DFT results

formula & symmetry & theory & remark & calculated VBM–CBM gap [eV] \\
\hline
Sn4Pb2STe5 & P3m1, no. 156 & DFT-HSE06 & doubtful: the cells may differ in a second way, such as a distortion that only some of them made, so their differences needn't come from the stated change & 0.4 \\